Calculated properties

formula  case  functional  remark  result
Si<sub>2</sub>H<sub>6</sub>(ads) → 2 SiH<sub>3</sub>(ads) on Mo(110) with 10.7 preadsorbed O atoms per nm²  simulation cell of 1.12 nm² in the surface plane  r2SCAN+rVV10//rev-vdW-DF2  not checked against measurements; the layer rearranges into a higher form than its reference, and a lower one may exist; an adsorbate has partly split; an adsorbed state may be short-lived; it may split as it lands; the layer has a lower arrangement that the search missed  reaction energy (each species adsorbed separately) -1.68 eV
C<sub>2</sub>H<sub>4</sub>* dissociation to 2 CH<sub>2</sub>* on the Al termination of Al<sub>3</sub>Ti(110)  -  harmonic transition-state theory on RPBE//rev-vdW-DF2  -  log10 of the backward rate constant in s⁻¹ (300 °C, per site at unit coverages) 1.5; log10 of the reaction probability per collision from the gas (300 °C) -14.6
the reaction (Cp)* → CHCHCHCHCH* on Ni-terminated δ-Ni2Si(100) (axes b < a < c)  -  rev-vdW-DF2  not checked against measurements  reaction energy (each species adsorbed separately) 0.86 eV
adsorbate-free W(110)  Si atom (in C6H15O3Si; bonded to 3 O, and to W of the surface) of reacted Si(OEt)4 (split into C6H15O3Si (on W) and C2H5O (on W)), coverage 0.88 × 10¹⁴ cm⁻²  r2SCAN ΔSCF on r2SCAN+rVV10 geometries  not checked against measurements; other products may be lower  core-level Si 2p3/2 binding-energy shift (relative to Si bonded to 4 O in gaseous Si(OEt)4, after adding the adsorbate-free surface's work function) -1.52 eV; initial-state part of the Si 2p3/2 shift (relative to Si bonded to 4 O in gaseous Si(OEt)4, after adding the adsorbate-free surface's work function) 1.42 eV; final-state (screening) part of the Si 2p3/2 shift (relative to Si bonded to 4 O in gaseous Si(OEt)4, after adding the adsorbate-free surface's work function) -2.94 eV
interstitial O in a stack of amorphous ZrO2 between Pt(111) electrodes  1.1 Å from the electrode's outer plane at interface 1, 9.9×10¹³ per cm²  GGA-PBEsol  one site in one model; only its sign was checked against measurements  shift of the electron barrier (positive if the effective work function rises) -0.01 eV
amorphous Si<sub>3</sub>N<sub>4</sub> with 4.3 NH<sub>2</sub> and 4.3 NH per 100 Å² of surface  reaction N-H* + HfCp2Me2 → N-Hf(C5H5)2Me* + CH4 (HfCp2Me2 = bis(cyclopentadienyl)dimethylhafnium) at a full inhibitor layer of butanal (bound by butanal → C4H8O*; 0.9 per nm²), lateral cell area: 1.16 nm²  r2SCAN+rVV10  one patch of a glass that a learned potential made; the slab has a lower form  Bader charge of the reacting N atom at the transition state -1.75 e; Bader charge of the reacting H atom at the transition state 0.37 e; Bader charge of the reacting Hf atom at the transition state 2.21 e; Bader charge of the reacting C atom at the transition state -0.41 e
amorphous HfO<sub>2</sub> with 6.7×10¹⁴ OH/cm²  reaction [C5HF6O2]* + HfCp(NMe2)3 → NMe2* + [C5HF6O2]Hf(C5H5)(NMe2)2* (HfCp(NMe2)3 = (cyclopentadienyl)tris(dimethylamido)hafnium) at a full inhibitor layer of hexafluoroacetylacetone (enol) (bound by Hhfac + OH* → C5HO2F6* + H2O; 2.5 per nm²), less one molecule per cell,, 1.19 nm² supercell, gas pressure 10 Pa  transition-state theory on HSE06-D3(BJ)//r2SCAN+rVV10  not checked against measurements; from a constrained structure, not a true saddle; one patch of a glass that a learned potential made; the reference layer relaxed to a lower form; with estimated vibrations  log10 of the rate constant of the reaction from the adsorbed state in s⁻¹ (250 °C) -13.5
gas-phase formation of Zn(SiH<sub>3</sub>)(CH<sub>3</sub>) and SiH<sub>3</sub>CH<sub>3</sub> from Zn(CH<sub>3</sub>)<sub>2</sub> and Si<sub>2</sub>H<sub>6</sub> by silylation  -  ωB97M-V//ωB97X-D3(BJ)  not checked against measurements  activation enthalpy at 298 K (from separated reactants, singlet path) 152.2 kJ/mol
the transition state in the aqueous cleavage of the Si-H bond of SiH(SiH3)2-H (a cluster model of silicon) by water  2 further explicit waters, in pure water, direct path with no adduct; at this point: Si-O forms, Si-H breaks and 3 H transfers  ωB97M-V/SMD//B3LYP-D4  -  Si-H Wiberg bond order (bond to the leaving group) 0.43; intrinsic atomic orbital charge on the central Si 0.58 e; intrinsic atomic orbital charge on the leaving H -0.31 e; Si-O Wiberg bond order (forming bond) 0.61
amorphous In-Ga-Zn-O (In:Ga:Zn = 2:1:1)  Zn atom (bonded to 4 O; 3.73 Å from the defect) at an O vacancy (charge 0; the missing O was bonded to 1 In, 1 Ga and 1 Zn; nearest metals Zn at 1.5 Å, Ga at 1.7 Å, In at 2.1 Å, Ga at 2.9 Å and Zn at 3.5 Å)  LAK on r2SCAN geometries  such values missed their lab check; a learned potential made the glass  quadrupole coupling C_Q of ⁶⁷Zn 28.0 MHz
hydroxylated (-111) surface of monoclinic ZrO<sub>2</sub>, with 4.5 bridging OH groups per nm²  reaction HfCp2Me2 → Hf(C5H5)2Me* + Me* (HfCp2Me2 = bis(cyclopentadienyl)dimethylhafnium), lateral cell area: 1.33 nm²  rev-vdW-DF2//r2SCAN+rVV10  not checked against measurements  reaction energy (from the separated reactants to the adsorbed products, with the surface annealed) -0.98 eV
dissociation of adsorbed Ti(NH<sub>2</sub>)F<sub>2</sub> into adsorbed Ti(NH<sub>2</sub>)F and F on the N/Ti-terminated TiN(100) surface  -  harmonic transition-state theory on optB88-vdW//rev-vdW-DF2  the same calculation in rev-vdW-DF2 missed its lab check on barriers  log10 of the forward rate constant in s⁻¹ (200 °C) -1.5; log10 of the forward rate constant in s⁻¹ (300 °C) 1.0; log10 of the forward rate constant in s⁻¹ (400 °C) 2.7; log10 of the backward rate constant in s⁻¹ (300 °C, per site at unit coverages) 5.9
CN* → C* + N* on C-precovered Rh(111) (4.0 C atoms/nm²)  simulation cell of 1.01 nm² in the surface plane  harmonic transition-state theory on optB88-vdW//rev-vdW-DF2  the same calculation in rev-vdW-DF2 missed its lab check on clean surfaces' barriers  log10 of the backward rate constant in s⁻¹ (300 °C, per site at unit coverages) -0.3
scandium-doped wurtzite GaN (8.33% of cation sites)  film orientation (0001), -2% biaxial strain, single quasi-random Ga<sub>44</sub>Sc<sub>4</sub>N<sub>48</sub> supercell, mono-domain  r2SCAN+rVV10  not checked against measurements  piezoelectric constant e33 0.66 C/m²; piezoelectric constant e31 -0.63 C/m²; piezoelectric constant e15 -0.42 C/m²; piezoelectric constant e31,f of a clamped film -0.82 C/m²
CCCC* → CCC* + C* on Si-terminated NiSi<sub>2</sub>(111)  -  optB88-vdW//rev-vdW-DF2  not checked against measurements; the surface itself rearranges  reaction energy (each species adsorbed separately) 1.10 eV
amorphous In-Ga-Zn-O (In:Ga:Zn = 1:3:2)  Ga atom (neighbours O at 1.80, 1.80 and 1.81 Å; nearest metal Zn at 2.99 Å; 1.82 Å from the defect) at an O vacancy (charge +1; the missing O was bonded to 2 In, 1 Ga and 1 Zn; nearest metals In at 1.7 Å, Ga at 1.8 Å, Zn at 2.6 Å, In at 2.6 Å and Ga at 3.7 Å)  HSE06 on r2SCAN geometries  a learned potential made the glass; this form is never the stable one in HSE06  net s spin on the atom (in its PAW sphere) 0.012 electrons; net p spin on the atom (in its PAW sphere) 0.039 electrons; net d spin on the atom (in its PAW sphere) 0.016 electrons
underdense amorphous InGaZnO<sub>4</sub> of density 5.24 g/cm³  H atom (neighbours Ga at 1.62 Å (which has 4 O); nearest O at 2.50 and 2.51 Å) at interstitial H (charge -1; as H on metal; nearest metals Ga at 1.6 Å, Zn at 2.4 Å, Zn at 2.4 Å, Zn at 2.8 Å and In at 3.0 Å)  r²SCAN  such values missed their lab check, which had only other elements; a learned potential made the glass; usually not the lowest form at this charge  quadrupole coupling C_Q of ²H 0.060 MHz; field-gradient asymmetry η 0.15
S on Si sites of the (011) twin boundary in the C54 polymorph of TiSi<sub>2</sub>  0.88 at./nm² of solute, a < b < c  r²SCAN  the solute's site lies off the boundary plane  shortest S-Ti distance 2.46 Å; shortest S-Si distance 2.60 Å; Bader charge of the S solute -1.16 e; expansion normal to the boundary, relative to the clean one 0.00 Å
F⁺ fragment ion production via e⁻ + SeF<sub>5</sub> → SeF<sub>4</sub> + F⁺ + 2e⁻ in the gas phase  -  B2GP-PLYP-D3(BJ)//ωB97X-D3(BJ)  not checked against measurements  thermochemical threshold energy at 0 K 18.53 eV
stepped Si(001)-(2×1) with rebonded SB steps, H-terminated except at the reaction site  reaction BCl3(g) → BCl2* + Cl* (dissociative adsorption) at two neighbouring rebonded atoms at a step's foot (bare Si and bare Si), 4.73 nm² slab cell  HSE06-D3(BJ)//r2SCAN+rVV10  not checked against measurements  reaction energy (from the separated reactants to the product) -2.76 eV
rutile TiO2 with 1 Mg for Ti and 1 O vacancy in 8 formula units  lowest arrangement found, (101) film clamped to the lattice of RuO2, space group P1, the ideal rutile cell's axes, single domain at 0 K and fixed strain  DFT-LDA  the same calculation in r2SCAN+rVV10 missed its lab check; for one orientation of the dopants; undoped rutile TiO2 comes out much too soft  mean static permittivity 63.2; static permittivity normal to the film 70.3; static permittivity along a 60.2; static permittivity along b 54.0; static permittivity along c 75.3
electron-attachment-induced cleavage of vapor-phase ZnCl(NH<sub>2</sub>) into neutral Zn(NH<sub>2</sub>) and the atomic chlorine anion  -  PBE0-D3(BJ)//ωB97X-D3(BJ)  not checked against measurements  thermochemical threshold energy at 0 K 1.01 eV
indium-doped wurtzite AlN (50% of cation sites)  σ = 0, single SQS configuration, Al<sub>24</sub>In<sub>24</sub>N<sub>48</sub>  r2SCAN+rVV10  -  mean Bader charge of Al 2.49 e; mean Bader charge of In 1.55 e; mean Bader charge of N -2.02 e
2nd intermediate of Si-O scission in SiO<sub>2</sub> wet etching (etchant HF, water solvent, cluster model Si(OH)<sub>3</sub>-OSiH<sub>3</sub>)  6 further explicit waters, etchant at 1 mol/L, associative path; at this point: adduct  B3LYP-D4/C-PCM  -  Si-O distance (bond to the leaving group) 1.911 Å; Si-F distance (new bond) 1.696 Å; angle between the new bond and the bond to the leaving group 177 degrees